DFT results

DD-PBE0 predicts that H interstitial in an amorphous In-Zn mixed oxide (In:Zn = 1:3 by moles of metal) (model 7 (153 atoms/cell)) (remark: a learned potential made the glass; not checked against measurements) has a +1/-1 charge-state transition level measured downward from the CBM (each charge at its preferred site, non-hydride configurations excluded at -1) of -0.89 eV and a trap depth below E<sub>C</sub> of the (+1/-1) level, with the energetically preferred site taken for each charge of -0.67 eV.